Calculated properties

Calculations on a Hg substitutional on In (Hg<sub>In</sub>) in rhombohedral InAg<sub>5</sub> in R3m (1 in 4) with GAM (remark: doubtful: it includes the strain energy of another functional's geometry) yield a substitution energy E<sub>sub</sub> of 0.49 eV.

With DFT-HSE06, we obtain for a Si substitutional on Sb (Si<sub>Sb</sub>) (site 3 of 4) in trigonal Al<sub>5</sub>InAs<sub>2</sub>Sb<sub>4</sub> in P3m1 (1 in 12) (remark: doubtful: it includes the strain energy of another functional's geometry) a substitution energy E<sub>sub</sub> of 1.36 eV.

With DFT-HSE06, we obtain for a Ca substitutional on Sr (Ca<sub>Sr</sub>) in triclinic SrP<sub>4</sub> in P-1 (1 in 6) a substitution energy E<sub>sub</sub> of -0.03 eV.

With LDA+SOC, we obtain for an As substitutional on Si (As<sub>Si</sub>) (site 2 of 2) in tetragonal Pt<sub>4</sub>Ti<sub>4</sub>GeSi<sub>3</sub> in I-42m (1 in 6) a substitution energy E<sub>sub</sub> of 1.05 eV.

Calculations on Ga substituting for Sn in Hf3Sn2S2Se8 in P-3m1 (1 in 6) with SevenNet-0+D3(BJ) (machine-learned potential) yield a substitution energy E<sub>sub</sub> of -0.04 eV.

With DFT (LDA), we obtain for Cd substituting for Zn (12-fold site) in Mg7YZn5 in C2 (1 in 10) (remark: doubtful: it includes the strain energy of another functional's geometry) a substitution energy E<sub>sub</sub> of -0.07 eV.

With DFT-HSE06, we obtain for Nb substituting for Ti (15-fold site) in Ti3Pt2Si3 in Cmcm (1 in 18) a substitution energy E<sub>sub</sub> of 0.21 eV.

Calculations on Pd substituting for Ir in LiSr3IrO6 in R-3c (1 in 4) with DFT (LDA) (remark: doubtful: it includes the strain energy of another functional's geometry) yield a substitution energy E<sub>sub</sub> of 1.25 eV.

Calculations on a Hg substitutional on Cd (Hg<sub>Cd</sub>) (site 4 of 7) in triclinic Cd<sub>7</sub>S<sub>6</sub>Se in P1 (1 in 14) with DFT (LDA) (remark: doubtful: it includes the strain energy of another functional's geometry) yield a substitution energy E<sub>sub</sub> of 0.81 eV.

With PET-OMat-S (machine-learned potential), we obtain for Li substituting for Cd (site 2 of 3) in Cd3PCl3 in Pm (1 in 12) a substitution energy E<sub>sub</sub> of -0.78 eV.

Calculations on a Re substitutional on Cd (Re<sub>Cd</sub>) in rhombohedral SnCdO<sub>3</sub> (1 in 8) with DFT-HSE06 (remark: doubtful: it includes the strain energy of another functional's geometry) yield a substitution energy E<sub>sub</sub> of 3.94 eV.

With DFT-PBEsol, we obtain for Ru substituting for Rh in Rh2CuGe in Fm-3m (1 in 16) (remark: doubtful) a substitution energy E<sub>sub</sub> of 0.72 eV.

Calculations on a S substitutional on C (S<sub>C</sub>) (site 3 of 3) in monoclinic Ti<sub>8</sub>C<sub>4</sub>O<sub>3</sub> in C2/m (1 in 8) with DFT-HSE06 yield a substitution energy E<sub>sub</sub> of 0.64 eV.

With PET-OMAD-S (machine-learned potential), we obtain for a C substitutional on S (C<sub>S</sub>) in hexagonal TiS in P6<sub>3</sub>/mmc (1 in 18) a substitution energy E<sub>sub</sub> of 2.62 eV.

Calculations on a Cd substitutional on Cu (Cd<sub>Cu</sub>) in infinite-layer CuCaO<sub>2</sub> (1 in 8) with r²SCAN+SOC yield a substitution energy E<sub>sub</sub> of 0.42 eV.

Calculations on Zn substituting for Al (site 1 of 6) in Al2AsSb in Pm (1 in 12) with PET-OMAD-S (machine-learned potential) yield a substitution energy E<sub>sub</sub> of 0.62 eV.